Simulation summary

At the r²SCAN level, monoclinic GeRuTe (P2_1/c) shows a calculated band gap of 0.39 eV.
According to HSE06, Hf2N2Se (P-3m1) has a calculated band gap of 1.45 eV.
According to r2SCAN+rVV10, monoclinic K3Ag3Ta2Se8 (C2/c) has a calculated band gap of 2.11 eV.
At the HSE06 level, tetragonal NaCu2CmF8 (I422) shows a calculated band gap of 4.59 eV.
According to r²SCAN, monoclinic Mg8Ga2Sn (C2/m) has a calculated band gap of 0.00 eV.
At the HSE06 level, tetragonal Fr3Ag2F6 (I4/mmm) shows a calculated band gap of 0.00 eV.
According to GW (G₀W₀@r2SCAN), monoclinic MgSiAsP (Cc) has a calculated band gap of 2.22 eV.
At the HSE06 level, monoclinic CaHf5N6 (C2/m) shows a calculated band gap of 0.00 eV.
At the r2SCAN+U+rVV10 level, HgTi2Br6 (C2/m) shows a calculated band gap of 1.34 eV.
At the r²SCAN level, tetragonal Rh2PdIn4 (I4/mmm) shows a calculated band gap of 0.00 eV.
According to HSE06, Rb2MgH4 (Pnma) has a calculated band gap of 4.97 eV.
At the HSE06 level, monoclinic K2Na3AuO4 (C2/m) shows a calculated band gap of 3.28 eV.